formula, system, theory, remark, result
Ga-site vacancy close to the Al₂SiO₅/GaN(0001) interface, "d = 6.1 Å from interface 1 into GaN, (0001) Ga-face of GaN abutting Al₂SiO₅, NN: 4 N", HISS, one site in one model; the defect moves or rebonds away from this site; not converged with the cell's size; the same calculation in HSE06 missed its lab check, defect transition level (+3/+2) above E_V of GaN 1.23 eV
gallium vacancy near the interface of SiO₂ with the two polar faces of GaN, "1.2 Å into the GaN from interface 2 (N-face (0001̄) GaN against SiO₂), site bonded to 4 N", HISS, one site in one model; one charge is only metastable; includes a wider rearrangement of the stack; not converged with the cell's size; the same calculation in HSE06 missed its lab check, defect transition level (+4/+3) above E_V of GaN -0.23 eV
O vacancy plus H close to the interface between Al₂O₃ and the (0001) face of GaN, "1.1 Å into amorphous Al₂O₃ from interface 2 (N face, (0001̄), of GaN)", HISS, one site in one model; the passivant doesn't stay bonded at the defect; includes a wider rearrangement of the stack; its depth differs with its charge; the same calculation in HSE06 missed its lab check, defect transition level (+1/-1) above E_V of GaN 3.93 eV
near-interface H_i at the GaN(11̄00)/Si₃N₄ interface, "site in a-Si₃N₄ at 1.3 Å from interface no. 2, bound to 1 N in the +1 state and to 1 Si in the -1 state", TASK, "one site in one model; a metastable level in HSE06; the H stays a proton, with its electrons on the stack's own atoms; the same calculation in HSE06 missed its lab check", defect transition level (0/-1) above E_V of GaN 1.78 eV